Relaxed structures from a DFT study of an O vacancy near the interface of amorphous Y2O3 on amorphous SiO2

They can include metastable forms and reference structures, such as a clean host or a free molecule. Learned potentials proposed many of the starting structures, and made any amorphous part.

A periodic cell (O259Si70Y80), relaxed in HSE06:
409
Lattice="11 11 0 -11 11 0 0 0 24.2653" pbc="T T T"
Y -9.801 11.947 0.016
Y 1.197 11.951 0.016
Si 1.228 5.886 0.167
Si 1.223 16.89 0.158
Y -1.96 6.691 0.436
Y -1.97 17.689 0.432
O -0.607 2.277 0.544
O -0.237 5.289 0.533
Y -3.71 9.646 0.505
Y 7.282 9.643 0.493
O -0.242 16.295 0.522
Si -6.739 11.891 0.629
Si 4.253 11.892 0.631
O -0.606 13.285 0.552
O 1.29 7.424 0.703
O 6.936 7.546 0.662
O -4.053 7.55 0.66
O 1.292 18.427 0.695
O 2.373 5.146 1.041
O -2.299 11.271 1.03
O 8.697 11.267 1.015
O 2.366 16.149 1.038
O -5.337 11.275 1.077
O 5.651 11.268 1.082
Y -5.871 6.669 1.16
Y 5.114 6.667 1.159
O -5.492 15.559 1.227
O 5.508 15.563 1.223
O -1.871 19.582 1.447
O -1.865 8.58 1.465
O -7.172 8.357 1.703
O 3.827 8.367 1.695
O -7.728 12.589 1.739
O 3.258 12.591 1.736
O -3.075 14.066 1.702
O 7.93 14.062 1.697
O -10.222 11.085 1.922
O 0.771 11.08 1.916
Y -7.252 14.738 2.11
Y 3.744 14.74 2.102
Y -0.945 3.962 2.285
O -2.392 5.824 2.338
Y -0.94 14.972 2.292
O -2.385 16.835 2.349
O -4.162 9.649 2.639
O 6.843 9.656 2.627
Y -3.885 12.092 2.668
Y 7.126 12.087 2.657
Y 2.064 7.07 2.828
Y -0.868 9.988 2.796
Y 2.072 18.054 2.815
Y -0.87 20.985 2.781
Y 7.621 7.729 3.144
O -5.456 13.682 3.144
O 5.542 13.676 3.111
Y -4.079 4.42 3.216
Y -3.369 7.72 3.153
Y -4.082 15.43 3.216
O -5.124 6.436 3.286
O 5.87 6.445 3.279
Y -9.14 12.086 3.479
Y 1.84 12.085 3.478
O 0.459 2.85 3.566
Y -6.224 9.423 3.643
Y 4.782 9.446 3.631
O 0.433 13.839 3.577
O 3.299 5.198 3.652
O 0.723 8.624 3.737
O 3.3 16.195 3.656
O 0.707 19.601 3.707
O 0.504 5.751 3.811
O 0.502 16.721 3.776
O -2.145 11.514 3.966
O 8.864 11.512 3.958
O -2.207 3.806 4.356
O -7.726 10.724 4.42
O 3.289 10.756 4.425
O -2.214 14.815 4.364
O -1.976 19.758 4.447
O -7.648 7.916 4.467
O 3.366 7.941 4.454
O -1.974 8.756 4.456
O -4.976 11.366 4.497
O 6.042 11.367 4.488
O -8.042 13.536 4.917
O 2.931 13.546 4.881
Y -0.577 18.182 4.948
Y 1.665 4.345 5.037
Y -0.557 7.216 4.995
Y 1.661 15.342 5.035
Y -1.04 2.045 5.115
Y -1.065 13.05 5.127
Y 4.551 6.214 5.169
O -4.703 8.37 5.23
O 6.289 8.393 5.229
Y -5.906 13.204 5.228
Y 5.062 13.186 5.181
Y 4.563 17.205 5.182
O -10.352 11.364 5.29
O 0.644 11.366 5.299
Y -9.086 9.351 5.406
Y 1.955 9.367 5.433
Y -3.432 10.233 5.378
Y 7.579 10.238 5.383
O -4.998 15.336 5.383
O 6.006 15.304 5.386
O -1.853 6.261 6.426
O -1.85 17.256 6.407
O 0.488 3.001 6.549
Y -3.053 4.444 6.534
O 2.88 5.546 6.458
O 0.464 14.014 6.548
Y -3.067 15.461 6.528
O 2.942 16.451 6.509
O 0.662 7.933 6.65
O 8.285 13.149 6.605
O -2.786 13.152 6.6
O 0.679 18.838 6.6
Y -8.872 12.428 6.771
Y 2.102 12.445 6.763
O -6.667 12.458 7.239
O 4.301 12.51 7.174
O -6.79 8.128 7.373
O 4.172 8.187 7.393
O -4.349 10.402 7.428
O 6.638 10.434 7.44
Y -4.573 7.945 7.469
Y 6.356 7.985 7.47
O -8.849 10.339 7.492
O 2.157 10.382 7.525
O -4.322 5.833 7.967
Y 2.324 7.028 7.979
O -4.316 16.88 7.968
Y 2.329 18.007 7.95
Y 0.051 9.95 8.337
Y -6.661 10.199 8.328
Y -1.033 6.711 8.402
O -2.026 8.851 8.405
Y 4.337 10.278 8.405
Y -3.369 12.156 8.41
Y 7.667 12.173 8.402
Y -1.031 17.734 8.367
O -2.004 19.89 8.399
Y 0.048 20.987 8.351
Y -0.085 3.238 8.64
O -1.928 4.473 8.614
Y -0.103 14.244 8.641
O -1.949 15.472 8.603
O 0.843 5.325 8.735
O 0.833 16.334 8.727
O -1.09 1.122 8.937
O 2.108 2.151 8.948
O -1.105 12.123 8.919
O 2.113 13.191 8.941
Y -6.712 13.827 8.916
Y 4.293 13.866 8.853
O 0.583 8.106 9.209
O 0.595 19.124 9.175
O 6.517 13.883 9.328
O -4.522 13.852 9.41
O -5.108 8.701 9.497
O 5.872 8.733 9.518
Y -3.741 4.921 9.843
Y -3.754 15.943 9.826
O 4.605 12.061 9.921
O 2.781 6.987 10.286
Y -3.161 9.072 10.312
Y 7.837 9.078 10.3
O 3.249 9.717 10.347
O -7.691 9.783 10.31
O -2.381 17.859 10.333
O 2.781 18.012 10.268
O -2.382 6.849 10.354
O -10.285 10.623 10.361
O 0.715 10.627 10.35
O -3.244 11.239 10.493
O 7.745 11.241 10.476
O 3.629 15.167 10.606
O 3.625 4.128 10.658
Y 1.653 5.199 10.702
Y 1.648 16.213 10.687
Y 2.56 11.78 10.846
O 0.174 3.402 10.937
Y -8.45 11.788 10.856
O 0.178 14.42 10.927
O -5.467 5.978 11.068
O 5.527 5.952 11.084
Y 4.586 8.034 11.148
Y -6.403 8.054 11.129
Y 1.344 8.603 11.115
Y -1.088 11.732 11.088
Y 9.9 11.739 11.105
Y 1.341 19.602 11.094
O -0.003 6.491 11.504
Y -4.779 12.606 11.54
Y 6.163 12.565 11.495
O 0 17.521 11.487
O -1.24 9.464 11.625
O -1.25 20.472 11.622
Si -1.586 6.388 11.702
Si 4.683 15.759 11.722
Si -1.584 17.403 11.682
Si 4.68 4.739 11.761
O -2.247 4.897 11.886
O -2.231 15.908 11.867
O -2.655 13.313 12.068
O 8.307 13.297 12.059
O 5.699 14.596 12.1
O -5.304 14.595 12.193
O 0.861 1.452 12.409
O -4.561 9.039 12.382
O 6.437 9.045 12.385
O 0.866 12.458 12.388
Si 0.489 2.999 12.485
O -6.817 11.902 12.499
Si 0.504 14.006 12.468
O 4.139 11.938 12.569
O -7.929 8.408 12.788
O 3.081 8.396 12.817
Si -2.275 3.59 12.898
Si -2.243 14.615 12.896
O 1.676 15.06 12.927
O 3.728 16.438 12.931
O -2.049 18.343 12.938
O 1.65 4.059 12.955
O 3.712 5.439 12.951
O -2.042 7.34 12.954
Si -1.443 8.849 13.098
Si -1.451 19.852 13.094
O -0.772 3.329 13.439
O -0.739 14.358 13.435
O 0.047 8.716 13.738
O 0.039 19.708 13.732
Si -4.1 9.706 13.778
Si 6.896 9.71 13.782
O -4.743 11.251 13.849
Si 2.411 16.2 13.844
Si 2.396 5.2 13.861
O -2.46 9.843 13.862
O 8.537 9.845 13.863
O 6.249 11.251 13.852
O 1.356 6.447 14.02
Si -6.402 11.469 13.979
Si 4.595 11.478 14.023
O 1.368 17.445 14.003
O -3.176 4.021 14.145
O -3.134 15.055 14.143
Si -7.537 8.612 14.326
Si 3.468 8.61 14.353
O -6.892 10.056 14.532
O 4.104 10.059 14.564
Si 0.86 7.786 14.808
Si 0.861 18.78 14.796
O -6.538 7.467 14.919
O 4.47 7.467 14.945
O -4.419 8.882 15.138
O 6.584 8.887 15.144
O -6.913 12.526 15.089
O -4.18 6.265 15.189
O 4.124 12.522 15.163
O -4.161 17.276 15.208
O 2.149 8.59 15.292
O 2.147 19.595 15.27
O 2.681 4.75 15.371
O 2.69 15.746 15.352
Si -3.651 4.776 15.472
Si -3.63 15.786 15.475
Si -5.092 7.508 15.658
Si 5.919 7.513 15.674
O 0.087 4.225 15.974
O -4.858 14.921 16.045
O 0.096 15.223 15.967
O -0.047 7.558 16.109
O 6.121 14.926 16.067
O -0.036 18.544 16.103
O 1.968 2.552 16.438
Si 1.641 4.117 16.436
Si 1.65 15.13 16.429
O -2.412 4.802 16.525
Si -7.652 12.735 16.513
O 1.982 13.567 16.46
O -2.4 15.799 16.541
Si 3.356 12.745 16.566
O -1.606 13.291 16.846
O -1.616 2.297 16.851
Si -1.172 3.846 16.923
Si -1.158 14.84 16.924
O -8.117 11.38 17.245
O -5.219 7.463 17.29
O 5.793 7.469 17.306
O 2.868 11.396 17.295
O -4.115 12.675 17.285
O 6.88 12.681 17.305
Si -5.078 13.998 17.334
O -6.628 13.609 17.398
Si 5.921 14.007 17.362
O 4.37 13.622 17.462
Si -0.418 7.904 17.641
O -1.922 8.476 17.65
Si -0.421 18.898 17.631
O -1.922 19.481 17.63
O 1.748 15.921 17.843
O 1.741 4.886 17.863
Si -2.603 12.556 17.89
Si 8.395 12.557 17.9
O -6.826 9.328 17.988
O 4.171 9.328 17.992
O -4.208 9.697 18.106
O 6.794 9.707 18.107
O -2.06 11.065 18.128
O 8.945 11.066 18.125
Si -5.421 8.665 18.366
Si 5.582 8.676 18.374
O 0.511 8.964 18.437
O 0.51 19.956 18.427
O -0.664 4.057 18.456
O -0.304 6.552 18.472
Si -2.662 9.625 18.502
Si 8.343 9.626 18.494
O -0.636 15.045 18.453
O -0.323 17.548 18.469
Si -7.563 10.64 18.554
Si 3.438 10.632 18.583
O -4.667 14.837 18.657
O 6.357 14.851 18.674
Si 0.441 5.174 18.816
Si 0.449 16.183 18.807
O 4.481 11.64 19.284
O -6.537 11.666 19.256
O -2.635 13.312 19.325
O 8.372 13.302 19.341
O 2.38 10.15 19.698
O -8.626 10.165 19.667
Si 1.087 9.22 19.935
Si -3.846 14.209 19.907
Si 7.17 14.211 19.923
Si 1.092 20.223 19.92
O -5.398 8.413 19.97
O 5.606 8.435 19.98
O -2.515 9.261 20.082
O 8.495 9.252 20.071
O 0.897 16.236 20.34
O 0.883 5.227 20.351
O 1.364 7.822 20.725
Si -6.009 12.13 20.703
Si 5.003 12.131 20.723
O -4.863 13.261 20.714
O 6.142 13.269 20.724
O 1.38 18.828 20.711
O 0.049 10.072 20.847
O -3.284 15.38 20.84
O 0.058 21.073 20.838
O -3.263 4.378 20.857
O 3.276 6.057 21.039
O 3.288 17.058 21.04
Si 1.696 6.307 21.243
Si 1.708 17.314 21.235
O -2.626 6.897 21.339
O -5.345 10.813 21.323
O -2.631 17.89 21.329
Si -5.532 9.203 21.411
Si 5.481 9.214 21.427
O 5.67 10.826 21.364
Si -2.704 8.502 21.475
Si 8.308 8.495 21.465
O -7.243 12.768 21.513
O 3.761 12.774 21.518
O -5.129 6.079 21.64
O 5.862 6.084 21.636
Si -3.579 5.651 21.794
Si -3.59 16.649 21.785
Si 4.367 5.787 22.204
O -6.813 8.846 22.212
O 4.205 8.849 22.232
O -4.097 8.889 22.228
O 6.922 8.889 22.23
Si 4.376 16.789 22.207
Si -0.314 10.037 22.43
Si -0.305 21.033 22.421
O -6.606 15.173 22.504
O 4.398 15.176 22.512
O -1.564 8.947 22.57
O -1.545 19.932 22.554
O 1.305 6.065 22.784
Si -7.353 13.757 22.793
Si 3.647 13.761 22.798
O 1.312 17.072 22.775
O -0.814 11.46 23.05
O 10.186 11.454 23.04
O -3.232 5.261 23.316
O 0.993 9.775 23.285
O -2.98 12.89 23.338
O 8.022 12.895 23.328
O -3.24 16.258 23.306
O 1 20.778 23.28
O 2.214 2.709 23.423
O 2.213 13.716 23.424
O 4.028 6.605 23.527
O 4.039 17.611 23.529
Y -8.132 8.726 23.928
Y 2.863 8.729 23.93
O -6.259 13.177 23.93
O 4.738 13.179 23.937
O -7.715 10.901 24.122
O 3.277 10.906 24.117
Y -4.202 14.413 24.129
Y 6.799 14.415 24.128
Si -1.751 12.349 24.178
Si 9.249 12.345 24.164
